Simulation summary

V_Ge center in the near-interface region of SiO2-on-Si0.75Ge0.25(110) with Si0.75Ge0.25 strained in plane to Si, Si0.75Ge0.25 side of interface 1, d = 4.8 Å, NN = 1 Ge + 3 Si by hybrid DFT (HSE06) (remark: one site in one model; one charge is only metastable; the defect moves or rebonds away from this site; its rebonding leaves an atom further out short of a bond; not converged with the cell's size; this method missed its lab check) -> transition level above valence band of amorphous SiO2 (-3/-4) 5.00 eV, transition level below conduction band of amorphous SiO2 (-3/-4) 2.47 eV
N_O point defect close to the interface of amorphous SiO2 on amorphous InGaZnO4, 0.3 Å from interface 1 in a-SiO2, coordinated by 1 In, 1 Si and 1 Zn by hybrid DFT (HSE06) (remark: one site in one model; a metastable level; includes a wider rearrangement of the stack; not converged with the cell's size; this method missed its lab check) -> transition level above valence band of amorphous SiO2 (+2/+1) 1.73 eV, transition level below conduction band of amorphous SiO2 (+2/+1) 5.75 eV, transition level above valence band of amorphous InGaZnO4 (0/-1) 2.09 eV, transition level below conduction band of amorphous InGaZnO4 (0/-1) 0.53 eV, transition level above valence band of amorphous SiO2 (0/-1) 2.49 eV, transition level below conduction band of amorphous SiO2 (0/-1) 4.98 eV
oxygen vacancy near the interface between nitrided SiO2 and the polar faces of 4H-SiC, in a-SiO2 at a distance of 2.0 Å from interface 1, where the 4H-SiC (0001) Si face meets nitrided SiO2, position coordinated to 2 Si by hybrid DFT (HSE06) (remark: one site in one model; the carrier is trapped on other atoms nearby; its rebonding leaves an atom further out short of a bond; this method missed its lab check) -> transition level above valence band of amorphous SiO2 (+1/0) 4.78 eV, transition level below conduction band of amorphous SiO2 (+1/0) 2.70 eV